## chalcopyrite-ordered In0.5Ga0.5As
r2SCAN results
formation energy: -0.42 eV atom⁻¹

## Ti3Ru4Cu [#47]
vdW-DF3-opt1 results
remark: doubtful: it includes the strain energy of another functional's geometry
formation energy: -0.49 eV atom⁻¹

## Zr2WRh [#123]
r2SCAN results
formation energy: -0.38 eV atom⁻¹

## Hg2ZnSSe2 [#156]
TM results
remark: doubtful: it includes the strain energy of another functional's geometry
formation energy: -0.26 eV atom⁻¹

## Be3Zn3S5Se [#156]
PET-OMAD-S (machine-learned potential) results
formation energy: -0.87 eV atom⁻¹

## HfNb2VC4 [#139]
TM results
remark: doubtful: it includes the strain energy of another functional's geometry
formation energy: -0.68 eV atom⁻¹

## ordered In0.6Ga0.2Al0.2As0.4Sb0.6 [#8]
PBEsol results
formation energy: -0.14 eV atom⁻¹

## ordered In0.125Sc0.125Al0.75N [#156]
PET-MAD-S 1.6 (machine-learned potential) results
formation energy: -1.41 eV atom⁻¹

## VNb [#65]
RPA@r2SCAN results
formation energy: 0.07 eV atom⁻¹

## Ti2HfC3 [#71]
rMS-RPBEl results
formation energy: -0.90 eV atom⁻¹

## Hf2SnC [R3m]
HSE06 results
formation energy: -0.84 eV atom⁻¹

## Ag2GeTe2Se [#36]
PBEsol results
formation energy: -0.05 eV atom⁻¹

## ordered In0.75Ga0.25Sb0.25As0.75 [#160]
MACE-MPA-0 (machine-learned potential) results
formation energy: -0.23 eV atom⁻¹

## Ti3VC2Sb2 [#156]
r2SCAN results
formation energy: -0.71 eV atom⁻¹

## LiCuS [#194]
vdW-DF-cx results
formation energy: -0.81 eV atom⁻¹

## Na2BaP2 [#139]
vdW-DF-C09 results
formation energy: -0.69 eV atom⁻¹